Q: What does DFT (PBE) give for ZrGeSi4N8 (P1, No. 1)?
A: The E_mix (ref. GeSi2N4 and ZrSi2N4, both Cc) is 72.03 meV/atom.